Simulation summary

PBE gives N6 Nb2 Ta3 V1 (Pm) a formation energy from the elements of -1.14 eV per atom.
PET-OMat-S (machine-learned potential) predicts that Ag1 Fe6 Sn4 (R-3m) has a formation energy from the elements of 0.15 eV per atom.
SevenNet-l3i5 (machine-learned potential) gives Cs1 Ga1 Se1 Te1 (Pmm2) a formation energy from the elements of -0.73 eV per atom.
PBEsol predicts that Al5 Ni1 Pt1 (R3m) has a formation energy from the elements of -0.34 eV per atom.
PET-MAD-S 1.6+D3(BJ) (machine-learned potential) predicts that ScAl3B2N6 (P1) has a formation energy from the elements of -1.45 eV per atom.
PBE predicts that C1 Si1 (P6_3/mmc) (remark: doubtful: it includes the strain energy of another functional's geometry) has a formation energy from the elements of 0.52 eV per atom. As measured, C1 Si1 (β, cubic, F-43m) has a formation enthalpy of -65.3 kJ/mol (298 K).
PBE gives NaBiS2 (Fdd2) (remark: doubtful: it includes the strain energy of another functional's geometry) a formation energy from the elements of -0.78 eV per atom.
PBEsol gives Cr1 Hf2 N2 W1 (P4mm) a formation energy from the elements of -1.21 eV per atom.
WC gives RbAu3BrICl2 (P4/mmm) (remark: doubtful: it includes the strain energy of another functional's geometry) a formation energy from the elements of -0.25 eV per atom.
optB88-vdW predicts that Cs4Cr2S5 (Cm) (remark: doubtful: it includes the strain energy of another functional's geometry) has a formation energy from the elements of -1.01 eV per atom.
PET-MAD-S 1.6 (machine-learned potential) gives ordered CdS0.25Se0.5Te0.25 (P3m1) a formation energy from the elements of -0.71 eV per atom.
MACE-MPA-0 (machine-learned potential) gives Ge3 Pb1 Si2 (Cm) a formation energy from the elements of 0.17 eV per atom.
SevenNet-0 (machine-learned potential) gives As6 Ga5 In1 (R3) a formation energy from the elements of -0.32 eV per atom.
SevenNet-l3i5 (machine-learned potential) gives O6 Sn1 Sr2 Zr1 (Amm2) a formation energy from the elements of -2.70 eV per atom.
PBE+D3(BJ) predicts that Bi3 O1 Te2 (P-3m1) has a formation energy from the elements of -0.34 eV per atom.
LDA predicts that ordered LaNi4Al0.5Ga0.5 (P-6m2) has a formation energy from the elements of -0.42 eV per atom.